When PbSrPBr (R3m, rhombohedral) (at the lattice parameters of BaSrPBr) is calculated with PET-OMat-S (machine-learned potential), the compression modulus is 9 GPa.
When Ga2AlAs2P (Imm2) is calculated with r²SCAN, the harmonic average of the effective mass of holes over crystal directions is 0.207 m₀, the Hill shear modulus is 49.82 GPa, the VRH-averaged elastic modulus E is 123.5 GPa, the ν (Hill average) is 0.239 and the Vickers hardness HV from an empirical formula is 7.523 GPa.